Hf<sub>3</sub>Pt<sub>5</sub> (P4/mmm, #123) was studied in r²SCAN, where its interband ε2 (0.5 eV) equals 39, its interband ε2 (0.75 eV) equals 25, its interband ε2 (1 eV) equals 19, its interband ε2 (1.25 eV) equals 16, its interband ε2 (1.5 eV) equals 10 and its interband ε2 (2 eV) equals 8.9.

LiCeNi4 (F-43m) was studied in r²SCAN, where its interband ε2 (0.5 eV) equals 72, its interband ε2 (0.75 eV) equals 60, its interband ε2 (1 eV) equals 55, its interband ε2 (1.25 eV) equals 35, its interband ε2 (1.5 eV) equals 34 and its interband ε2 (2 eV) equals 24.

Mg<sub>4</sub>Ni<sub>5</sub>Sn<sub>6</sub> (R3m, #160) was studied in r²SCAN, where its interband ε2 (3 eV) equals 12 and its interband ε2 (5 eV) equals 7.1.

Within r²SCAN, YbHg<sub>2</sub> (P6/mmm, #191) is found to have an interband ε2 (3 eV) of 5.6 and an interband ε2 (5 eV) of 4.7.

Sr<sub>2</sub>Ir<sub>3</sub>AuSn<sub>4</sub> (P-4m2, #115) was studied in r²SCAN, where its interband ε2 (0.5 eV) equals 86, its interband ε2 (0.75 eV) equals 59, its interband ε2 (1 eV) equals 38, its interband ε2 (1.25 eV) equals 25, its interband ε2 (1.5 eV) equals 17 and its interband ε2 (2 eV) equals 12.

LiLa<sub>2</sub>Ge<sub>4</sub>Si<sub>2</sub> (Cmmm, #65) was studied in r²SCAN, where its interband ε2 (0.5 eV) equals 83, its interband ε2 (0.75 eV) equals 52, its interband ε2 (1 eV) equals 38, its interband ε2 (1.25 eV) equals 29, its interband ε2 (1.5 eV) equals 22 and its interband ε2 (2 eV) equals 16.

CuNb<sub>4</sub>C<sub>2</sub>S<sub>4</sub> (P3m1, #156) was studied in r2SCAN+rVV10, where its interband ε2 (3 eV) equals 15 and its interband ε2 (5 eV) equals 9.4.

Ti<sub>5</sub>Ru<sub>6</sub>Al (Immm, #71) was studied in r²SCAN, where its interband ε2 (0.5 eV) equals 29, its interband ε2 (0.75 eV) equals 16, its interband ε2 (1 eV) equals 6.8, its interband ε2 (1.25 eV) equals 8.4, its interband ε2 (1.5 eV) equals 24 and its interband ε2 (2 eV) equals 32.